Within DFT-r2SCAN, rhombohedral Y6PtO12 (R-3) is found to have an electrons per atom (filled shells, Y 4d) of 1.2, a band centre from the Fermi level (filled shells, Y 4d) of -2.47 eV, an electrons per atom (filled shells, Pt 5d) of 7.1, a band centre from the Fermi level (filled shells, Pt 5d) of -4.96 eV, an electrons per atom (filled shells, O 2p) of 4.9 and a band centre from the Fermi level (filled shells, O 2p) of -2.03 eV.
hexagonal Au6Zn6Ga (P6/mmm) was studied in DFT-r2SCAN, where its electrons per atom (filled shells, Au 5d) equals 9.8, its band centre from the Fermi level (filled shells, Au 5d) equals -4.77 eV, its electrons per atom (filled shells, Zn 3d) equals 10, its band centre from the Fermi level (filled shells, Zn 3d) equals -7.90 eV, its electrons per atom (filled shells, Ga 4s) equals 1.8 and its band centre from the Fermi level (filled shells, Ga 4s) equals -5.12 eV.
rhombohedral Y4Cu3Ga (R-3m) was studied in DFT-r2SCAN, where its electrons per atom (filled shells, Ga 4p) equals 2.6 and its band centre from the Fermi level (filled shells, Ga 4p) equals -1.92 eV.
orthorhombic La3Ir2Cu2Ge4 (Immm) was studied in DFT-r2SCAN, where its electrons per atom (filled shells, La 5d) equals 2.2, its band centre from the Fermi level (filled shells, La 5d) equals -2.47 eV, its electrons per atom (filled shells, La 4f) equals 0.2, its band centre from the Fermi level (filled shells, La 4f) equals -1.95 eV, its electrons per atom (filled shells, Ir 5d) equals 8.0 and its band centre from the Fermi level (filled shells, Ir 5d) equals -3.17 eV.
Within DFT-r2SCAN, hexagonal Mg2PdIn (P6_3/mmc) is found to have an electrons per atom (filled shells, Pd 4d) of 9.5, a band centre from the Fermi level (filled shells, Pd 4d) of -3.35 eV, an electrons per atom (filled shells, In 5s) of 1.5, a band centre from the Fermi level (filled shells, In 5s) of -5.72 eV, an electrons per atom (filled shells, In 5p) of 3.0 and a band centre from the Fermi level (filled shells, In 5p) of -2.56 eV.
trigonal PbHgPaBr6 (P-31c) was studied in r2SCAN+rVV10, where its electrons per atom (filled shells, Pa 5f) equals 1.8, its band centre from the valence band top (filled shells, Pa 5f) equals -1.24 eV, its electrons per atom (filled shells, Br 4p) equals 5.3 and its band centre from the valence band top (filled shells, Br 4p) equals -3.47 eV.
Rb2Y2SeS3 (P3m1) was studied in r2SCAN+rVV10, where its electrons per atom (filled shells, Rb 4p) equals 6.0, its band centre from the valence band top (filled shells, Rb 4p) equals -10.46 eV, its electrons per atom (filled shells, Y 4d) equals 1.7, its electrons per atom (filled shells, Se 4p) equals 4.9, its band centre from the valence band top (filled shells, Se 4p) equals -1.33 eV and its electrons per atom (filled shells, S 3p) equals 5.0.
rhombohedral Bi2FeAlO6 (R3) was studied in r2SCAN+U, where its electrons per atom (filled shells, Bi 6s) equals 1.8, its band centre from the valence band top (filled shells, Bi 6s) equals -8.27 eV, its electrons per atom (filled shells, Bi 6p) equals 1.3, its band centre from the valence band top (filled shells, Bi 6p) equals -3.60 eV, its electrons per atom (filled shells, Fe 3d) equals 5.7 and its band centre from the valence band top (filled shells, Fe 3d) equals -5.73 eV.
Within r2SCAN+rVV10, KC6HO4Cl2·2H2O (P21/c) is found to have an electrons per atom (filled shells, O 2p) of 4.7, a band centre from the valence band top (filled shells, O 2p) of -4.26 eV, an electrons per atom (filled shells, Cl 3p) of 5.0 and a band centre from the valence band top (filled shells, Cl 3p) of -3.61 eV.
Within DFT-r2SCAN, ScCu4 (I4/m) is found to have an electrons per atom (filled shells, Sc 3d) of 2.1, a band centre from the Fermi level (filled shells, Sc 3d) of -2.44 eV, an electrons per atom (filled shells, Cu 3d) of 9.7 and a band centre from the Fermi level (filled shells, Cu 3d) of -3.21 eV.
Within DFT-r2SCAN, monoclinic BaIn2F8 (C2/m) is found to have an electrons per atom (filled shells, F 2p) of 5.7 and a band centre from the valence band top (filled shells, F 2p) of -1.64 eV.
MgTiPd2Ga2 (P-3m1) was studied in DFT-r2SCAN, where its electrons per atom (filled shells, Ga 4p) equals 2.6 and its band centre from the Fermi level (filled shells, Ga 4p) equals -2.96 eV.
Within DFT-r2SCAN, RbKPtC2 (P3m1) is found to have an electrons per atom (filled shells, C 2p) of 3.3 and a band centre from the valence band top (filled shells, C 2p) of -3.86 eV.
Within DFT-r2SCAN, monoclinic Ba8PtGa2 (C2/m) is found to have an electrons per atom (filled shells, Ga 4p) of 3.5 and a band centre from the Fermi level (filled shells, Ga 4p) of -0.73 eV.
LuNiOsSi2 (I-4m2) was studied in DFT-r2SCAN, where its electrons per atom (filled shells, Os 5d) equals 7.3, its band centre from the Fermi level (filled shells, Os 5d) equals -3.26 eV, its electrons per atom (filled shells, Si 3p) equals 2.9 and its band centre from the Fermi level (filled shells, Si 3p) equals -4.34 eV.
Within r2SCAN+rVV10, tetragonal La5AsS4 (I4/mmm) is found to have an electrons per atom (filled shells, La 5d) of 2.0, an electrons per atom (filled shells, La 4f) of 0.2, a band centre from the Fermi level (filled shells, La 4f) of -2.39 eV, an electrons per atom (filled shells, As 4s) of 1.4, a band centre from the Fermi level (filled shells, As 4s) of -10.52 eV and an electrons per atom (filled shells, As 4p) of 3.7.
Within DFT-r2SCAN, Ti4AlBi2 (I4/mcm) is found to have an electrons per atom (filled shells, Ti 3d) of 2.9, a band centre from the Fermi level (filled shells, Ti 3d) of -1.58 eV, an electrons per atom (filled shells, Al 3p) of 2.6, a band centre from the Fermi level (filled shells, Al 3p) of -2.89 eV, an electrons per atom (filled shells, Bi 6s) of 1.7 and a band centre from the Fermi level (filled shells, Bi 6s) of -11.44 eV.
tetragonal NiPt5Sb (P4/mmm) was studied in DFT-r2SCAN, where its electrons per atom (filled shells, Ni 3d) equals 8.6, its band centre from the Fermi level (filled shells, Ni 3d) equals -2.39 eV, its electrons per atom (filled shells, Pt 5d) equals 9.0, its band centre from the Fermi level (filled shells, Pt 5d) equals -3.31 eV, its electrons per atom (filled shells, Sb 5s) equals 1.6 and its band centre from the Fermi level (filled shells, Sb 5s) equals -10.45 eV.
monoclinic LiFeGe2O6 (C2/c) was studied in r2SCAN+U, where its electrons per atom (filled shells, O 2p) equals 5.1 and its band centre from the valence band top (filled shells, O 2p) equals -2.60 eV.
monoclinic Cu2VTe3 (C2/m) was studied in DFT-r2SCAN, where its electrons per atom (filled shells, Cu 3d) equals 9.8, its band centre from the Fermi level (filled shells, Cu 3d) equals -2.86 eV, its electrons per atom (filled shells, V 3d) equals 3.9, its band centre from the Fermi level (filled shells, V 3d) equals -1.50 eV, its electrons per atom (filled shells, Te 5s) equals 1.8 and its band centre from the Fermi level (filled shells, Te 5s) equals -11.46 eV.
tetragonal LaPd2AlSn (P4/nmm) was studied in DFT-r2SCAN, where its electrons per atom (filled shells, La 5d) equals 2.0, its band centre from the Fermi level (filled shells, La 5d) equals -2.47 eV, its electrons per atom (filled shells, La 4f) equals 0.2, its band centre from the Fermi level (filled shells, La 4f) equals -1.87 eV, its electrons per atom (filled shells, Pd 4d) equals 9.3 and its band centre from the Fermi level (filled shells, Pd 4d) equals -3.57 eV.
monoclinic La2OCl3 (C2/m) was studied in r2SCAN+rVV10, where its electrons per atom (filled shells, Cl 3p) equals 5.4 and its band centre from the valence band top (filled shells, Cl 3p) equals -5.26 eV.
monoclinic Ho4O4(BO3)Cl (P2_1/c) was studied in DFT-r2SCAN, where its electrons per atom (filled shells, Cl 3p) equals 5.5 and its band centre from the valence band top (filled shells, Cl 3p) equals -2.02 eV.
trigonal Ba3LaSn2O9 (P-3m1) was studied in DFT-r2SCAN, where its electrons per atom (filled shells, Sn 5s) equals 0.6, its band centre from the Fermi level (filled shells, Sn 5s) equals -5.89 eV, its electrons per atom (filled shells, Sn 5p) equals 0.9, its band centre from the Fermi level (filled shells, Sn 5p) equals -3.25 eV, its electrons per atom (filled shells, O 2p) equals 5.0 and its band centre from the Fermi level (filled shells, O 2p) equals -1.46 eV.